{"compound": "GaRh7", "space_group": "Fm-3m, no. 225", "method": "OFR2", "remark": "doubtful: it includes the strain energy of another functional's geometry", "formation energy [eV/atom]": -0.16}
{"compound": "CrFeNb6V4", "space_group": "C2/m, no. 12", "method": "DFT-PBEsol", "B0 [GPa]": 199}
{"compound": "Li6NO5I", "space_group": "F-43m", "method": "DFT-PBEsol", "remark": "without LO-TO splitting", "highest Γ-point phonon frequency [1/cm]": 906}
{"compound": "ordered Ta3Te1.5S0.5", "space_group": "Amm2, no. 38", "system": "uniaxially strained by -2% along [010]", "method": "r2SCAN+D3(BJ)", "remark": "without LO-TO splitting", "highest Γ-point phonon frequency [1/cm]": 303}
{"compound": "Li3Nb3Fe2OsSn3", "space_group": "Imm2", "method": "mBEEF", "volume [Å3/atom]": 14.5}
{"compound": "Br2I4InNaSr2", "space_group": "P1, no. 1", "method": "MACE-MPA-0 (machine-learned potential)", "volume [Å3/atom]": 43.7}
{"compound": "ScPt2Ag", "space_group": "I4/mmm", "method": "rev-vdW-DF2", "volume [Å3/atom]": 16.5}
{"compound": "orthorhombic bismuth trisulfide", "system": "(100) in-plane biaxial strain of +0.75%", "method": "rVV10", "E(ε) − E(0) [meV atom⁻¹]": 0.707, "average in-plane stress (tensile positive) [GPa]": 0.575}